Computed values

When solute W at the coherent Ir(111)/Ru(0001) heterointerface (one solute atom per 0.77 nm², matched at 1:1 surface cells, rotated by 0°, Ru strained by 0.5% and 0.5%) is calculated with RPBE (remark: not checked against measurements; an idealized interface, with no sites tried inside the Ru), the segregation energy from a substitutional site in bulk Ir (negative if bound) (most stable site) is 0.17 eV.